Simulation summary

compound; space group; system; functional; result
ScAl2N3; Immm; Sn substituting for Al, 1 in 10; r2SCAN meta-GGA; "a-axis length 2.976 Å; length of lattice vector b 4.330 Å; c-axis lattice parameter 9.002 Å; average distance from the impurity site to the 6 nearest atoms 2.168 Å; change in average atomic volume 2.822 %"
Ge₁₈SnSi; Cm; -; PET-OMat-S (machine-learned potential); "Voigt–Reuss–Hill shear modulus 40.16 GPa; E_VRH 96.96 GPa; highest zone-center phonon frequency of the computed cell 365.6 cm-1; ΔE_mix vs. R3m Ge₉Si and R3m Ge₉Sn -0.423 meV atom⁻¹; Poisson's ratio ν_H in the Hill approximation 0.207; theoretical Vickers hardness (H_v, empirical model) 6.065 GPa"